{"formula": "m-hafnium(IV) oxide", "case": "hafnium-site aluminum neighboring hafnium-site tantalum, charge +1, spin 1/2, about C1 symmetry, nucleus: O with 3 Hf at 2.03 to 2.16 Å, 2.76 Å from the atom with the most spin", "xc": "DD-PBE0 on HSE06 geometries", "remark": "a lower, rearranged state exists", "isotropic ¹⁷O hyperfine coupling a [MHz]": -8.21, "axial ¹⁷O hyperfine coupling b (A∥ = a + 2b) [MHz]": -7.42, "quadrupole coupling eQVzz/h of ¹⁷O [MHz]": 1.27, "net spin on the atom (in its Voronoi cell) [electrons]": 0.041}